{"formula": "elementary step BH2OH* + * → BHOH* + H* on Mo(321)", "xc": "optB88-vdW//rev-vdW-DF2", "remark": "not checked against measurements", "energy of reaction with all species adsorbed separately [eV]": -0.49}